Simulation summary

crystal  symmetry  system  functional  result
CrGe  P213  (210) surface  r2SCAN  γ_surf 1.14 J m⁻²
Zr3Cr2Ga6  Pmmn  -  PBEsol  modulus of rigidity 89 GPa; elastic modulus 217 GPa